{"compound": "Pmn21-HfO₂ (polar orthorhombic) as a freestanding (011) slab 5 cation layers thick", "system": "indexed on a 3.4 × 5.1 × 3.8 Å cell, with 4 H2O taken up on each face per 43 Å² cell, faces named by its polarization as cut", "method": "r2SCAN on r2SCAN+rVV10 geometries", "remark": "not checked against measurements; the film left that phase as it relaxed, and what it became depends on the search", "excess energy per surface area (mean of both faces, relative to the crystal and free H2O at 0 K) [J/m²]": -0.735, "energy relative to the bulk monoclinic (P21/c) phase and free H2O at 0 K [meV per cation]": -74.3}